Simulation summary

compound, symmetry, theory, bulk modulus B [GPa]
SrNb₂O₆, "C2/m, monoclinic", PBEsol, 96